Simulation summary

Formula	Space group	Theory	Density of states N(E) averaged over approximately E_F ± 0.4 eV [states/eV per atom]
Al2TaC2	Imm2	vdW-DF-cx	0.363